DFT results

AlRh (Pm-3m, No. 221), Nb diffusion by exchange with a vacancy, occupying the Rh lattice site, associated with a missing Rh atom by optB86b-vdW on r2SCAN geometries => m_Nb, lowest-energy state 0 μ_B